Computed values

1. Mg and Mo co-doped wurtzite GaN (37.5% and 12.5% of cation sites, respectively), zero external stress, random alloy modelled by one Ga24Mg18Mo6N48 SQS: DFT-HSE06 (remark: not checked against measurements) static dielectric constant perpendicular to c at fixed strain 12.09, static relative permittivity εr along c at constant strain 16.40